First-principles data

C22H16F6O2S2 (space group P-1); HSE06; computed band-gap energy 3.09 eV
strontium vanadium nickel arsenide SrVNiAs2 (space group I-4m2, No. 119); r²SCAN (remark: metallic, and in good metals electrons carry most of the heat); Pugh's ratio B/G 2.19; speed of sound (longitudinal) 4.41 km/s; shear-wave speed cs 2.35 km/s; mean sound velocity vm 2.62 km/s; Debye temperature (ΘD) 289 K; minimum lattice thermal conductivity κ_min 0.69 W/m-K